Nb3Ge (I-4); r²SCAN; Fermi-level density of states 0.64 per eV per atom
HfCe₄O₁₀ (R3̄m); r2SCAN shifted to the HSE06 gap; absorption threshold for vertical transitions at α = 1 μm⁻¹ 3.47 eV; calculated absorption threshold measured from the band-gap energy 0.33 eV; absorption threshold for vertical transitions at α = 10 μm⁻¹ 3.79 eV; absorption coefficient at 589 nm from direct transitions 0.00 per μm; ideal solar cell efficiency for a 0.5 μm thick absorber with direct absorption only 1.8 %